Calculations on a neutral Ba-site vacancy in YBa$_{2}$Cu$_{3}$O$_{7}$ (Pmmm, No. 47) (26 atoms per supercell) with PBE yield a mean outward NN displacement Δr around the defect of 0.044 Å and a greatest distance moved by any host atom of 0.201 Å. Calculations on a neutral Cr antisite on the Mo site in CrMoN$_{2}$ (Pmm2, No. 25) (32 atoms per supercell) with PBEsol yield a mean outward NN displacement Δr around the defect of -0.039 Å and a greatest distance moved by any host atom of 0.048 Å. With r²SCAN, we obtain for a neutral La-on-Ru antisite in LaRu2As2 (I4/mmm) (25-atom cell) a mean outward NN displacement Δr around the defect of 0.368 Å and a greatest distance moved by any host atom of 0.369 Å. With PBE, we obtain for a neutral Mg-site vacancy in MgSiO$_{3}$ (C2/m, No. 12) (30 atoms per supercell) a mean outward NN displacement Δr around the defect of 0.025 Å and a greatest distance moved by any host atom of 0.189 Å. Calculations on a neutral S-site vacancy (next to 2 Sn and 1 Ti) in TiSn$_{3}$S$_{4}$Se$_{4}$ (C2/m, No. 12) (24 atoms per supercell) with PBEsol yield a mean outward NN displacement Δr around the defect of 0.213 Å and a greatest distance moved by any host atom of 0.533 Å. Calculations on a neutral Sc vacancy in ScInN2 (Pmn21) (32-atom cell) with r²SCAN yield a mean outward NN displacement Δr around the defect of 0.284 Å and a greatest distance moved by any host atom of 0.327 Å. With PBEsol, we obtain for a neutral Nb-site vacancy (site 1 of 2) in α-Nb$_{2}$C (Pnma, No. 62) (24 atoms per supercell) a mean outward NN displacement Δr around the defect of 0.010 Å and a greatest distance moved by any host atom of 0.077 Å. Calculations on a neutral Sc-site vacancy (18-fold site) in Sc$_{3}$Au$_{3}$Ga$_{8}$ (C2/m, No. 12) (28 atoms per supercell) with PBE yield a mean outward NN displacement Δr around the defect of -0.013 Å and a greatest distance moved by any host atom of 0.077 Å. Calculations on a neutral Pt-site vacancy (next to 12 Pt) in OsPt$_{4}$ (R$\bar{3}$m, No. 166) (35 atoms per supercell) with r²SCAN yield a mean outward NN displacement Δr around the defect of -0.048 Å and a greatest distance moved by any host atom of 0.065 Å. With PBE, we obtain for a neutral Mo-site vacancy in Mo$_{2}$N (P6$_{3}$/mmc, No. 194) (24 atoms per supercell) a mean outward NN displacement Δr around the defect of 0.064 Å and a greatest distance moved by any host atom of 0.179 Å. With PBEsol, we obtain for a neutral Si-site vacancy in Li$_{15}$Si$_{4}$ (I$\bar{4}$3d, No. 220) (38 atoms per supercell) a mean outward NN displacement Δr around the defect of 0.108 Å and a greatest distance moved by any host atom of 0.199 Å. Calculations on a neutral C-site vacancy (next to 1 Hf, 2 Nb and 3 Ta) in HfTa$_{2}$NbC$_{4}$ (P2/m, No. 10) (32 atoms per supercell) with PBEsol yield a mean outward NN displacement Δr around the defect of 0.090 Å and a greatest distance moved by any host atom of 0.117 Å. With PBE, we obtain for a neutral Ga-on-P antisite in Ga4N2PAs (P3m1) (32-atom cell) a mean outward NN displacement Δr around the defect of 0.064 Å and a greatest distance moved by any host atom of 0.200 Å. Calculations on a neutral P antisite on the B site (site 4 of 4) in GaB$_{4}$P$_{5}$ (Cm, No. 8) (30 atoms per supercell) with PBEsol yield a mean outward NN displacement Δr around the defect of 0.228 Å and a greatest distance moved by any host atom of 0.245 Å. With PBEsol, we obtain for a neutral Sn-site vacancy in ζ′-Au$_{5}$Sn (24 atoms per supercell) a mean outward NN displacement Δr around the defect of -0.078 Å and a greatest distance moved by any host atom of 0.089 Å. With LDA, we obtain for a neutral O-site vacancy (next to 2 Hf and 1 Zr) in ordered Hf$_{0.5}$Zr$_{0.5}$O$_{2}$ (P2$_{1}$/c, No. 14) (36 atoms per supercell) a mean outward NN displacement Δr around the defect of 0.014 Å and a greatest distance moved by any host atom of 0.119 Å. With r²SCAN, we obtain for a neutral Mg-site vacancy in trirutile MgSb$_{2}$O$_{6}$ (36 atoms per supercell) a mean outward NN displacement Δr around the defect of 0.060 Å and a greatest distance moved by any host atom of 0.087 Å. With PBE, we obtain for a neutral In-site vacancy in cubic spinel ZnIn$_{2}$O$_{4}$ (28 atoms per supercell) a mean outward NN displacement Δr around the defect of 0.190 Å and a greatest distance moved by any host atom of 0.216 Å. With PBE, we obtain for a neutral Ba-site vacancy (16-fold site) in K$_{2}$BaSi$_{4}$ (Ima2, No. 46) (28 atoms per supercell) a mean outward NN displacement Δr around the defect of 0.013 Å and a greatest distance moved by any host atom of 0.985 Å. With PBEsol, we obtain for a neutral Pt antisite on the Ti site (site 2 of 4) in TiPtSi$_{2}$ (Pm, No. 6) (32 atoms per supercell) a mean outward NN displacement Δr around the defect of -0.004 Å and a greatest distance moved by any host atom of 0.092 Å. With PBE, we obtain for a neutral Hf antisite on the Ti site in ordered Hf$_{0.5}$Ti$_{0.5}$O$_{2}$ (Pc, No. 7) (24 atoms per supercell) a mean outward NN displacement Δr around the defect of 0.084 Å and a greatest distance moved by any host atom of 0.150 Å. Calculations on a neutral Te antisite on the Se site in ordered Hg$_{0.5}$Zn$_{0.5}$Se$_{0.5}$Te$_{0.5}$ (R3m, No. 160) (28 atoms per supercell) with PBEsol yield a mean outward NN displacement Δr around the defect of 0.122 Å and a greatest distance moved by any host atom of 0.165 Å. Calculations on a neutral H-site vacancy in H$_{2}$MnO$_{2}$ (C2/m, No. 12) (30 atoms per supercell) with rev-vdW-DF2 yield a mean outward NN displacement Δr around the defect of 0.131 Å and a greatest distance moved by any host atom of 0.490 Å. Calculations on a neutral N-site vacancy (next to 4 Hf and 2 Zr) in ordered Hf$_{0.5}$Zr$_{0.5}$N (P4/mmm, No. 123) (-0.8% biaxial strain in the (001) plane, 32-atom supercell) with PBEsol yield a mean outward NN displacement Δr around the defect of 0.018 Å and a greatest distance moved by any host atom of 0.036 Å. Calculations on a neutral Co-site vacancy in CoNiSi$_{4}$ (R$\bar{3}$m, No. 166) (24 atoms per supercell) with PBEsol yield a mean outward NN displacement Δr around the defect of -0.044 Å and a greatest distance moved by any host atom of 0.121 Å. With PBEsol, we obtain for a neutral Sc-site vacancy (site 1 of 2) in ordered Sc$_{0.75}$Al$_{0.25}$N (R$\bar{3}$m, No. 166) (32 atoms per supercell) a mean outward NN displacement Δr around the defect of 0.100 Å and a greatest distance moved by any host atom of 0.110 Å. With PBEsol, we obtain for a neutral Ge antisite on the Zn site in kesterite Cu$_{2}$ZnGeTe$_{4}$ (+0.8% biaxial strain in the (001) plane, 40-atom supercell) a mean outward NN displacement Δr around the defect of 0.148 Å and a greatest distance moved by any host atom of 0.150 Å. With PBE+D3(BJ), we obtain for a neutral S antisite on the Ta site in TaWS$_{4}$ (P$\bar{3}$m1, No. 164) (36 atoms per supercell) a mean outward NN displacement Δr around the defect of 0.060 Å and a greatest distance moved by any host atom of 0.206 Å. Calculations on a neutral Pt-site vacancy in Ti$_{4}$PdPt$_{3}$Ge$_{4}$ (P$\bar{4}$3m, No. 215) (24 atoms per supercell) with r²SCAN yield a mean outward NN displacement Δr around the defect of -0.141 Å and a greatest distance moved by any host atom of 0.214 Å. With PBEsol, we obtain for a neutral O-site vacancy (next to 4 Zn) in ordered Mg$_{0.5}$Zn$_{0.5}$O (P3m1, No. 156) (32 atoms per supercell) a mean outward NN displacement Δr around the defect of -0.185 Å and a greatest distance moved by any host atom of 0.290 Å. With PBE, we obtain for a neutral C-site vacancy in Hf$_{2}$Zr$_{2}$CN$_{3}$ (R$\bar{3}$m, No. 166) (32 atoms per supercell) a mean outward NN displacement Δr around the defect of 0.076 Å and a greatest distance moved by any host atom of 0.078 Å. With PBE, we obtain for a neutral Cu-site vacancy in Ti$_{2}$CuAl (Pmmm, No. 47) (32 atoms per supercell) a mean outward NN displacement Δr around the defect of 0.025 Å and a greatest distance moved by any host atom of 0.118 Å.